Crystal; Case; Functional; Remark; Result
Y in place of Hf in the TiN(111)/Hf₀.₅Zr₀.₅O₂ (orthorhombic)/TiN(111) heterostructure with a surplus of 5.6 O per nm²; 2.9 Å from the outermost electrode plane at interface 1, site bonded to 7 O, 6.3×10¹³ cm⁻²; HSE06 hybrid DFT; "one site in one model; run without spin; a hybrid's energy for a metal is a doubtful reference; not checked against measurements"; formation energy at the electrode's Fermi level (against hcp Y and hcp Hf) -1.76 eV
clean (0001) facet of Ru; inhibitor layer of hexanethiol (bound by HexSH → C6H13S* + ½ H2), in-plane cell area 1.57 nm²; RPBE//r2SCAN+rVV10; r2SCAN+rVV10 missed its lab check on layers' densities and losses; "reaction energy per added molecule (from 0 to 0.6 per nm²) -1.26 eV; reaction energy per added molecule (from 0.6 to 1.3 per nm²) -1.18 eV; reaction energy per added molecule (from 1.3 to 1.9 per nm²) -1.17 eV; reaction energy per added molecule (from 1.9 to 2.5 per nm²) -0.63 eV; reaction energy per added molecule (from 2.5 to 3.2 per nm²) -1.16 eV; reaction energy per added molecule (from 3.2 to 3.8 per nm²) -1.73 eV"